formula, symmetry, theory, calculated minimum direct energy gap [eV]
RbK₂AsO₄, I4̄2m, HSE06, 5.26